Calculated properties

Mo(110)-(2×1) with 0.5 ML of O in threefold hollow sites, surface Mo atom (bonded to O and 10 Mo, and to S of the adsorbate; 1.1 Å below the adsorbate-free surface's top heavy atom) beside intact adsorbed EtSH, at a coverage of 0.89/nm² by RPBE ΔSCF on r²SCAN+rVV10 geometries (remark: its lab check passed, but had no case like this; at best metastable, as a reacted form is lower) → E$_{B}$(Mo 3d5/2) (E$_{F}$ = 0, calibrated to one experimental line) 228.09 eV, Mo 3d5/2 binding energy shift relative to the substrate peak 0.19 eV